DFT results

Task: estimate the HSE06@PBE result for BiSbSeTe2 (R3m) (remark: doubtful: the step to a band edge, which was taken from another method's bands, may not hold here).
Answer: calculated energy gap 0.0 eV

Task: estimate the PBE+D3(BJ) result for SnMo3S8 (Pmm2) (-1.2% isotropic strain within the (010) plane) (remark: doubtful: the average over energy may be far from the value at the Fermi level itself, and can even change the other way).
Answer: density of states within about 0.4 eV of the Fermi energy 0.225 states/eV per atom

Q: What does HSE give for HgLa4CaSe8 (I-4)?
A: The calculated smallest direct gap is 1.178 eV.

Q: What does GW (G₀W₀@PBEsol) give for AlNaTe2 (I4/mcm) (under uniaxial strain of +4.5% in the [100] direction, other dimensions fixed)?
A: The calculated smallest direct gap is 2.246 eV.